First-principles data

At the r2SCAN+U level, Li2 Ni1 O3 [Fddd, #70] shows a shear modulus μ of 95 GPa and a Young's modulus E of 231 GPa.